Computed values

lithium platinum oxide (Li4PtO4) (I4/m) was studied in PBEsol (remark: doubtful: the cell is unstable against strain in DFT), where its modulus of rigidity (Hill average) equals 18.36 GPa, its Young's modulus (Voigt–Reuss–Hill average) equals 48.63 GPa, its C11 equals 48.22 GPa, its C12 equals 33.55 GPa, its C13 equals 63.21 GPa and its C33 equals 136.0 GPa.
the Mn-Fe-Co compound Mn2Fe2Co3 (R3m) was studied in SevenNet-0 (machine-learned potential), where its modulus of rigidity (Hill average) equals 68.82 GPa, its Young's modulus (Voigt–Reuss–Hill average) equals 191.0 GPa, its C11 equals 420.2 GPa, its C12 equals 225.3 GPa, its C13 equals 178.0 GPa and its C33 equals 548.1 GPa.
ordered GaAs0.2Sb0.8 (I-4) (fixed In5AsSb4 cell) was studied in r2SCAN, where its modulus of rigidity (Hill average) equals 25.13 GPa, its Young's modulus (Voigt–Reuss–Hill average) equals 51.34 GPa, its C11 equals 49.19 GPa, its C12 equals 1.25 GPa, its C13 equals 3.35 GPa and its C33 equals 46.58 GPa.
Within MACE-MPA-0 (machine-learned potential), Re7Fe (Fm-3m) is found to have a modulus of rigidity (Hill average) of 122.8 GPa, a Young's modulus (Voigt–Reuss–Hill average) of 324.7 GPa, a C11 of 438.9 GPa, a C12 of 236.7 GPa, a C44 of 139.8 GPa and a VRH Poisson's ratio of 0.322.